| Compound | Space group | Method | Electron occupation of the 5d subshell per tungsten atom | Normalized first moment of the occupied W 5d projected density of states about EF [eV] | Electron occupation of the 4d subshell per molybdenum atom | Normalized first moment of the occupied Mo 4d projected density of states about EF [eV] | Electron occupation of the 2p subshell per carbon atom | Normalized first moment of the occupied C 2p projected density of states about EF [eV] |
|---|---|---|---|---|---|---|---|---|
| ordered W0.5Mo0.5C | Imm2, No. 44 | DFT-r2SCAN | 4.6 | -4.14 | 4.9 | -3.79 | 3.2 | -4.31 |